As2 Ga3 In1 Sb2 [C2], aluminum dopant on a gallium site (site 2 of 2), on 1 of 12 sublattice sites; r2SCAN+SOC (remark: doubtful: it includes the strain energy of another functional's geometry); ΔE_sub -0.22 eV